r2SCAN meta-GGA gives Ti12O23(O2) (space group #12) a shear modulus of 68 GPa and a Young's modulus of 182 GPa.
r2SCAN meta-GGA gives BaTh5P6 (space group #164) a shear modulus of 50 GPa and a Young's modulus of 129 GPa.
r2SCAN meta-GGA gives wurtzite-stannite Cu2MgSiS4 a shear modulus of 31 GPa and a Young's modulus of 83 GPa.
r2SCAN meta-GGA gives Ba3Nb2O6N (space group #139) a shear modulus of 73 GPa and a Young's modulus of 188 GPa.
r2SCAN meta-GGA gives Sc4CuAu3 (space group #229) a shear modulus of 43 GPa and a Young's modulus of 114 GPa.
r2SCAN+rVV10 gives CdBeS2 (space group #122) a shear modulus of 35 GPa and a Young's modulus of 91 GPa.
r2SCAN meta-GGA predicts that HgBe4Te5 (space group #82) has a shear modulus of 34 GPa and a Young's modulus of 85 GPa.
r2SCAN meta-GGA gives Co3Al2O8 (space group #166) a shear modulus of 95 GPa and a Young's modulus of 248 GPa.
r2SCAN+U predicts that Ba4Mn4MoO3(PO4)(P2O7)3 (space group P1) has a shear modulus of 25 GPa and a Young's modulus of 66 GPa.
As measured, Nb (bcc, Im-3m) has a shear modulus of 37.5 GPa (polycrystal, 298 K) and a Young's modulus of 104.9 GPa. r2SCAN meta-GGA predicts that Nb (space group P6/mmm) has a shear modulus of 37 GPa and a Young's modulus of 104 GPa.
r2SCAN meta-GGA gives FeCo2 (space group #139) a shear modulus of 120 GPa and a Young's modulus of 300 GPa.
r2SCAN+rVV10 predicts that GdO2 (space group C2/m) has a shear modulus of 61 GPa and a Young's modulus of 162 GPa.
r2SCAN+rVV10 gives CsCuTiSeS2 (space group #36) a shear modulus of 22 GPa and a Young's modulus of 54 GPa.
r2SCAN meta-GGA gives MnO2 (space group #205) a shear modulus of 165 GPa and a Young's modulus of 412 GPa.
DFT (PBEsol) predicts that CaLaCo2Al4 (space group #11) has a shear modulus of 44 GPa and a Young's modulus of 110 GPa.
r2SCAN meta-GGA predicts that Mg3Sc10N12 (space group R3) has a shear modulus of 129 GPa and a Young's modulus of 310 GPa.